- CsCoPdF$_{6}$ [Imma, No. 74]: r2SCAN+U electron band mass 8.10 m0
- Na$_{2}$ZnSe$_{2}$ [Ibam, No. 72]: r2SCAN meta-GGA electron band mass 0.22 m0
- BeAsH [Pmc21]: r2SCAN meta-GGA electron band mass 0.16 m0
- Na$_{2}$PuSe$_{2}$S [C2/m, No. 12]: r2SCAN meta-GGA electron band mass 10.00 m0
- CH$_{3}$NH$_{3}$SnBr$_{3}$ [Pm, No. 6]: r2SCAN+rVV10 electron band mass 0.37 m0
- Na$_{2}$CeTiSe$_{4}$ [P2/m, No. 10]: r2SCAN meta-GGA electron band mass 2.00 m0
- CsIn$_{2}$CrF$_{6}$ [Pnnm, No. 58]: r2SCAN+U electron band mass 1.30 m0
- Mg(SCN)$_{2}$·4H$_{2}$O [P2$_{1}$/c, No. 14]: r2SCAN+rVV10 electron band mass 0.84 m0
- La$_{2}$SeS$_{2}$ [P$\bar{3}$m1, No. 164]: r2SCAN+rVV10 electron band mass 0.78 m0
- BaPb$_{2}$S$_{3}$ [Immm, No. 71]: r2SCAN+rVV10 electron band mass 0.33 m0
- Sr$_{2}$VWO$_{6}$ [C2/m, No. 12]: r2SCAN+U electron band mass 1.10 m0
- SrMg$_{2}$ZnF$_{8}$ [Cmmm, No. 65]: r2SCAN meta-GGA electron band mass 0.55 m0
- BaLa$_{3}$Ti$_{4}$O$_{12}$ [P1, No. 1]: r2SCAN+U electron band mass 1.80 m0
- Te$_{6}$O$_{11}$Cl$_{2}$ [Cmcm, No. 63]: r2SCAN+rVV10 electron band mass 1.70 m0
- NaTbP$_{2}$S$_{6}$ [P$\bar{1}$, No. 2]: r2SCAN meta-GGA electron band mass 1.10 m0
- KSmPdO$_{3}$ [C2/m, No. 12]: r2SCAN meta-GGA electron band mass 0.54 m0
- NaPdPtO$_{4}$ [Imma, No. 74]: r2SCAN meta-GGA electron band mass 1.40 m0
- KAg$_{3}$Cl$_{4}$ [I$\bar{4}$2m, No. 121]: r2SCAN+rVV10 electron band mass 0.33 m0
- Cs$_{4}$BaP$_{6}$O$_{18}$ [P31c, No. 159]: r2SCAN meta-GGA electron band mass 0.51 m0
- Ba$_{3}$GeO [I4/mcm, No. 140]: r2SCAN+rVV10 electron band mass 0.20 m0
- Ca$_{2}$SiS$_{8}$O$_{28}$ [P2$_{1}$/c, No. 14]: r2SCAN meta-GGA electron band mass 0.78 m0
- ZnPdF6 [R-3]: r2SCAN meta-GGA electron band mass 3.50 m0
- Sn$_{2}$MoF$_{8}$ [P$\bar{1}$, No. 2]: r2SCAN+U+rVV10 electron band mass 7.60 m0
- Ba$_{2}$YV$_{2}$F$_{11}$ [P3$_{2}$, No. 145]: r2SCAN+U electron band mass 0.73 m0